LaInSeTe (space group R3m, rhombohedral) | BLYP | bulk modulus K: 18 GPa
ScHf3Co8 (space group R3m, rhombohedral) | MACE-MPA-0 (machine-learned potential) | bulk modulus K: 171 GPa